We ran DFT-r2SCAN on Si on Al's site next to Zr on Al's site in α-Al2O3 [R-3c] (charge -2, atom: Al with 3 O at 1.79 Å, 2.4 Å from the defect) and found that its Bader charge of Al (ground state) is 2.38 e and its change in the Bader charge of Al (from the perfect crystal) is -0.13 e.

When a surface Al atom (bonded to 9 Al, and to O of the adsorbate; level with the adsorbate-free surface's top heavy atom; one of 2 alike) beside reacted Mo(CO)6 (split into C6MoO5 (on Al) and O (on Al)) on clean Al(111) (areal coverage of 0.91 per square nanometer) is calculated with r2SCAN on r2SCAN+rVV10 geometries (remark: other products may be lower), the Bader charge of Al (ground state) is 0.71 e and the Bader charge of Al (with the core hole, counting its charge) is -0.52 e.

When an Al atom (bonded to 2 C and Cl, and to O of the surface) of intact adsorbed AlMe2Cl on AlN(10-10) with one OH adsorbed at each top-layer Al site and one H at each top-layer N site (areal coverage of 1.08 per square nanometer) is calculated with r2SCAN on r2SCAN+rVV10 geometries (remark: the surface is metastable, as it has a lower form), the Bader charge of Al (ground state) is 2.34 e, the Bader charge of Al (with the core hole, counting its charge) is 2.48 e and the adsorbate's gain of Bader electrons with the core hole (which overstates the charge transfer) is 0.14.